DFT results

[rev-vdW-DF2//r2SCAN+rVV10] OH-terminated α-cristobalite SiO2(101) with 4.9 OH nm⁻² as single silanols, reaction O-Zr(C5H5)(NMe2)2* + NH3 → O-Zr(NH2)(NMe2)2* + CpH (co-reactant's ligand exchange; following O-H* + ZrCp(NMe2)3 → O-Zr(C5H5)(NMe2)2* + HNMe2; the grafted Zr is bonded to one O of the surface), slab area 1.63 nm² per cell (remark: r2SCAN+rVV10 missed its lab check on barriers; a barrierless path may exist; a higher saddle may lie on the way): activation barrier (from the adsorbed state) = 1.53 eV, transition-state energy (relative to the separated reactants) = 0.89 eV, reverse barrier (from the adsorbed products) = 0.37 eV, overall barrier (largest rise from any state to a later one, desorption included) = 1.66 eV
[HSE06-D3(BJ)//r2SCAN+rVV10] Si0.5Ge0.5(100) (2×1) reconstruction with one F on each atom of the dimers, etch step (*Ge)GeF3 → *GeF + GeF2(g) (GeF2 leaving; once the site has reacted with 2 F2), 1.22 nm^2 surface supercell (remark: r2SCAN+rVV10 missed its lab check on barriers; one random arrangement of the alloy; other bonds change too): activation barrier = 1.31 eV, reverse barrier (from an intermediate) = 0.87 eV, overall barrier (largest rise from any state to a later one, desorption included) = 1.49 eV
[r2SCAN+rVV10] adsorbate-free α-Al2O3(1-102), etch step *AlCl2 + HCl(g) → *AlCl2-Cl + H (on 1 Cl) (HCl splitting its H-Cl bond; once the site has reacted with 2 HCl), supercell cross-section 1.22 nm² (remark: not checked against measurements; a lower path may exist): activation barrier (from the adsorbed state) = 0.78 eV, transition-state energy (relative to the separated reactants) = 0.04 eV
[rev-vdW-DF2//r2SCAN+rVV10] β-Si3N4(0001) with respective NH2 and NH surface densities of 6.0 and 6.0 nm⁻², reaction N-H* + Al(NMe2)3 → N-Al(NMe2)2* + HNMe2 (first ligand exchange), slab area 1.50 nm² per cell (remark: r2SCAN+rVV10 missed its lab check on barriers): activation barrier (from the adsorbed state) = 0.53 eV, transition-state energy (relative to the separated reactants) = -0.69 eV, reverse barrier (from the adsorbed products) = 1.02 eV
[rev-vdW-DF2//r2SCAN+rVV10] Ge(111), with one Cl on each top Ge atom, etch step (*Ge)3GeCl + NH3(g) → (*Ge)3Ge(NH2) + HCl(g) (NH3 replacing Cl), 1.25 nm² cell (remark: r2SCAN+rVV10 missed its lab check on barriers; other bonds change too): activation barrier (from an intermediate) = 0.82 eV
[HSE06-D3(BJ)//r2SCAN+rVV10 with a ωB97M-V cluster correction] silicon (110) surface with one Si–H bond per top-layer atom, reaction Si-H* + InMe3 → Si-InMe2* + CH4 (ligand exchange on a hydrogen-ended surface), slab area 1.25 nm² per cell (remark: not checked against measurements): activation barrier (from the adsorbed state) = 1.55 eV, transition-state energy (relative to the separated reactants) = 1.03 eV, reverse barrier (from the adsorbed products) = 2.36 eV, overall barrier (largest rise from any state to a later one, desorption included) = 1.55 eV
[RPBE//r2SCAN+rVV10] β-Ga2O3(010), hydroxylated, terminal OH 5.8 nm⁻², bridging OH 5.8 nm⁻², reaction O-GaEt2* + O3 → O-GaEt(CH2CH2-OOOH)* (oxidant's insertion; following O-H* + GaEt3 → O-GaEt2* + C2H6; the grafted Ga is bonded to one O and one OH of the surface), periodic surface cell, 1.37 nm² (remark: not checked against measurements; a higher saddle may lie on the way; a lower path may exist; an electron probably moves on adsorption; its electronic state is in doubt; one determinant describes ozone poorly; the surface has already gained unpaired spins): activation barrier (from the adsorbed state) = 0.80 eV